DFT results

| Compound | Symmetry | Case | Functional | Remark | Result |
|---|---|---|---|---|---|
| Te1 V2 | P4/nmm, No. 129 | bromine incorporated on the tellurium sublattice, sublattice concentration 1/8 | r2SCAN+D3(BJ) | - | lattice constant a 3.207 Å; lattice constant c 10.35 Å; mean distance from the doped site to its 9 nearest neighbours 2.884 Å; change in volume per atom -0.547 % |
| KAg3Cl6 | Cmmm | - | PET-MAD-S 1.6 (machine-learned potential) | - | energy of formation -0.92 eV per atom |
| Si5Ge4Sn | Cm | Ga substituting for Sn, 1 in 5 | HSE06 | doubtful: the k-mesh, or the interpolation on it, may be too coarse | computed widest gap near the Fermi level 0.601 eV |
| Sc2IrCrO8 | Cmmm | - | r²SCAN | - | energy of formation -2.32 eV per atom |
| Au8 Sn1 Zn2 | C2/m, No. 12 | - | SevenNet-l3i5 (machine-learned potential) | - | lowest optical phonon at the zone centre (negative if imaginary) 26.36 cm⁻¹ |
| FeRh2Pt | I-4m2 | (100) surface, 7.6 Å film | PBEsol+DMFT | - | largest lasting moment of a d shell in the paramagnet 2.925 μB; largest instantaneous moment of a d shell 3.056 μB |
| Ga1 Pd2 Sb1 Ti2(110) | I-42d, No. 122 | t_film = 8.5 Å | LDA | - | work function 4.10 eV |
| Sn2 Te3 | R-3m, No. 166 | selenium incorporated on the tellurium sublattice (3-fold site), sublattice concentration 1/21 | optB88-vdW | - | density of states within about 0.4 eV of the Fermi level 0.498 states/eV per atom |
| C5 Si3 Ti2 | I-4m2, No. 119 | hafnium incorporated on the titanium sublattice, sublattice concentration 1/10 | HSE06 | doubtful: the cell isn't fully relaxed | substitution energy 0.37 eV |
| UAg2Tl2Se4 | C2/m | (010) surface, 4.2 Å film | GGA-PBEsol | - | ionization potential 4.69 eV |
| ordered In0.625Al0.375Sb | Amm2, No. 38 | tin incorporated on the antimony sublattice (site 4 of 6), sublattice concentration 1/16 | HSE06 | doubtful: it includes the strain energy of another functional's geometry | substitution energy 1.21 eV |
| Al1 Co3 Ge2 Ti2 W1 | Pm, No. 6 | - | HSE06 | doubtful: it includes the strain energy of another functional's geometry | energy of mixing from Ti2WCo3Ge3 and Ti2WCo3Al3 in the Amm2 structure -15.55 meV/atom |
| Ge1 Hf2 Sn2 Zr4 | Amm2, No. 38 | - | r²SCAN | - | density 8.769 g/cm³; mean distance to the nearest neighbour 2.858 Å; lattice constant a 3.855 Å; lattice constant b 13.23 Å; lattice constant c 7.660 Å; mean distance from Hf to its 11 nearest neighbours 3.111 Å |
| CuAgGeS3 | P1 | - | r²SCAN | - | density 4.680 g/cm³; mean distance to the nearest neighbour 2.275 Å; lattice constant a 6.528 Å; lattice constant b 6.620 Å; lattice constant c 6.727 Å; mean distance from Cu to its 4 nearest neighbours 2.299 Å |
| N2 O6 Pd1 | P21/c, No. 14 | two-dimensional (2D) nanosheet, 2 layers thick | LDA | - | hole mass (harmonic mean over directions) 2.956 m_e |
| Al4 Co1 Ir2 Rh1 | R-3m, No. 166 | gallium incorporated on the aluminum sublattice (next to 6 Al, 3 Co, 4 Ir and 1 Rh), sublattice concentration 1/16 | vdW-DF3-opt2 | - | density of states within about 0.4 eV of the Fermi level 0.383 states/eV per atom |
| ordered In0.125Al0.875N | Pm, No. 6 | arsenic incorporated on the nitrogen sublattice (site 5 of 8), sublattice concentration 1/16 | HSE06 | - | substitution energy 5.40 eV |
| La2Pt3AgSi4 | P-4m2 | - | vdW-DF-cx | - | elastic constant C33 218.8 GPa; elastic constant C44 79.41 GPa; Poisson's ratio (Hill average) 0.301 |
| P1 Pd1 Sr1 | I41md, No. 109 | - | r²SCAN | - | lattice constant a 4.248 Å; lattice constant c 14.42 Å; density 5.743 g/cm³; mean distance to the nearest neighbour 2.674 Å; shortest distance between two atoms 2.414 Å |
| Ga1 O3 Sc1(10-10) | P63/mmc, No. 194 | t_film = 11.4 Å | SevenNet-0 (machine-learned potential) | - | surface energy 0.67 J/m² |
| ordered In0.125Ga0.375Al0.5P | R3m, No. 160 | neutral antisite gallium on the aluminum sublattice (site 1 of 4), pure-element reservoirs, 48-atom supercell | HSE06 | doubtful: it includes the strain energy of another functional's geometry | defect formation energy 0.46 eV |
| Al1 Ga2 Zr6(10-10) | P-62m, No. 189 | t_film = 19.5 Å | HSE06 | doubtful: it includes the strain energy of another functional's geometry | surface energy 1.97 J/m² |
| Y2C electride | - | neutral interstitial oxygen, C-rich limit, 36-atom supercell | r²SCAN | - | defect formation energy -6.24 eV |
| C2 Se1 Sn1 V4 | P-6m2, No. 187 | - | r²SCAN | - | density of states within about 0.2 eV of the Fermi level 0.661 states/eV per atom |
| Ruddlesden-Popper Sr2TiO4 | I4/mmm, No. 139 | tantalum incorporated on the titanium sublattice, sublattice concentration 1/9 | r²SCAN | doubtful | net spin moment of the cell 0.111 μB; largest spin moment on one atom 0.011 μB |
| Ni4 Ru8 Ti1 V3 | I4/mmm, No. 139 | - | r²SCAN | - | density 10.16 g/cm³; mean distance to the nearest neighbour 2.572 Å; lattice constant a 7.525 Å; lattice constant c 7.182 Å; mean distance from V to its 12 nearest neighbours 2.612 Å; mean distance from Ti to its 12 nearest neighbours 2.647 Å |
| MgZn3O4 | - | (100) film, about 11 Å thick, with Cu for the outermost Zn | r²SCAN | doubtful | work function 4.86 eV |
| Cu4 Mg3 Zr1(10-10) | R-3m, No. 166 | t_film = 5.1 Å | LDA | - | computed band gap 0.00 eV |
| Ba1 Pt2 Y1 | P4/mmm, No. 123 | - | PET-OMAD-S (machine-learned potential) | - | lowest optical phonon at the zone centre (negative if imaginary) 53.42 cm⁻¹ |
| Ag5 Se4 | I4/m, No. 87 | antimony incorporated on the silver sublattice (6-fold site), sublattice concentration 1/15 | HSE06 | - | density of states within about 0.4 eV of the Fermi level 0.258 states/eV per atom |
| ordered SrPd2Ge1.5Si0.5 | P-4m2, No. 115 | gold incorporated on the palladium sublattice (site 3 of 3), sublattice concentration 1/16 | r2SCAN+SOC | - | density of states within about 0.4 eV of the Fermi level 0.459 states/eV per atom |
| Ge2 Zr3 | P4/mbm, No. 127 | - | HSE06 | - | density of states within about 0.4 eV of the Fermi level 0.588 states/eV per atom; shear modulus (Hill average) 91.63 GPa; Young's modulus (Hill average) 223.9 GPa; elastic constant C11 272.8 GPa; elastic constant C12 60.14 GPa; elastic constant C13 85.34 GPa |